First-principles data

Hg2AuInS4 in I-42m by r²SCAN+rVV10 -> absorption cross section per unit volume of a small sphere in water from 400 to 700 nm 9.5 μm²/μm³, absorption cross section per unit volume of a small sphere in water from 700 to 1350 nm 3.2 μm²/μm³
orthorhombic Ga₆Hf₅ in Cmmm by r²SCAN -> avg. Bader vol. (Hf) 16.1 Å^3, avg. Bader vol. (Ga) 19.9 Å^3
orthorhombic Gd₂NF₃ in Ibam by r²SCAN -> absolute value of the nuclear quadrupole coupling constant of nitrogen 0.777 MHz, highest nuclear quadrupole resonance frequency of nitrogen 0.735 MHz
monoclinic BiTl₃I₄Br₂ in C2 by r²SCAN+rVV10 shifted to the HSE06 gap -> static refractive index n(0) 2.35, electronic dielectric constant 5.51, n(589 nm) 2.55, long-wavelength birefringence 0.066, birefringence at a wavelength of 589 nm 0.102, threshold energy for direct absorption of 1 per micrometer 2.98 eV
triclinic C₉H₁₂O₄ in P-1 by r²SCAN+rVV10 -> formation energy per atom -0.41 eV/atom
triclinic NH₄ZnBP₂O₈ in P-1 by r²SCAN -> absolute value of the nuclear quadrupole coupling constant of zinc 6.01 MHz, highest nuclear quadrupole resonance frequency of zinc 1.67 MHz, EFG Vzz (B) 0.153 ×10²¹ V/m², asymmetry parameter of the electric field gradient at B 0.49, absolute value of the nuclear quadrupole coupling constant of boron 0.150 MHz, highest nuclear quadrupole resonance frequency of boron 0.078 MHz
In6GaSn2 in C2/m by r²SCAN -> unscreened free-carrier plasma energy ħω_p 7.49 eV, smallest principal value of unscreened ħω_p 7.17 eV, energy of the lowest-lying plasmon 11.76 eV, quasi-static Q_LSPR (−ε1/ε2) at 633 nm 1.9, solar-weighted absorptance of an optically thick sample 13 %, T_lum (film thickness 10 nm) 12 %
orthorhombic Nb₅Hf in Cmmm by r²SCAN -> Hf-5d N(EF) per eV per Hf atom 1.15, Nb-4d N(EF) per eV per Nb atom 1.15
MnInWO6 in P42nm by r²SCAN+U -> manganese site moment 3.40 Bohr magnetons, tungsten site moment 0.05 Bohr magnetons
cubic ScMnSr₂O₆ in Fm-3m by r²SCAN+U -> occupation n_3d per Mn atom 4.8, centre of gravity of the occupied Mn 3d states with respect to the Fermi energy -3.54 eV, occupation n_3d per Sc atom 1.3, centre of gravity of the occupied Sc 3d states with respect to the Fermi energy -2.66 eV, occupation n_2p per O atom 5.0, centre of gravity of the occupied O 2p states with respect to the Fermi energy -2.03 eV
tetragonal Cu₃Si in I4/mmm by r²SCAN -> bulk modulus B0 162 GPa
HfMnZn11 in C2/m by r²SCAN -> ρλ along the worst axis 40.1 ×10⁻¹⁶ Ω m²
triclinic MoV₂SiO₆ in P1 by r²SCAN+U -> elastic modulus c44 137 GPa, elastic modulus c55 123 GPa, elastic modulus c66 94.8 GPa, elastic modulus c14 15.4 GPa, elastic modulus c15 29.6 GPa, elastic modulus c16 -1.1 GPa
tetragonal La₂Au₄Ge₃Bi in P-4m2 by r²SCAN -> occupation n_5d per La atom 2.1, centre of gravity of the occupied La 5d states with respect to the Fermi energy -2.65 eV, occupation n_4f per La atom 0.2, centre of gravity of the occupied La 4f states with respect to the Fermi energy -1.90 eV, occupation n_5d per Au atom 9.6, centre of gravity of the occupied Au 5d states with respect to the Fermi energy -5.16 eV
AlTa(PO4)2(SO4) in Cc by r²SCAN -> occupation n_3p per S atom 1.2, occupied S 3p band centre relative to the VBM -7.19 eV, occupation n_2p per O atom 5.0, occupied O 2p band centre relative to the VBM -3.31 eV
triclinic CoAg₂K₃F₉ in P-1 by HSE06 -> calculated lowest direct bandgap 0.65 eV